Computed values

| crystal | space group | system | method | integrated spin magnetization in the atom's Voronoi volume [electrons] |
|---|---|---|---|---|
| diamond cubic Si | Fd-3m | C on Si's site next to Zn on Si's site, charge 0, spin 1, about C3v symmetry, nucleus: Si with 4 Si at 2.36 Å, 5.95 Å from the atom with the most spin, mean of 6 alike | PBEsol on HSE06 geometries | 0.016 |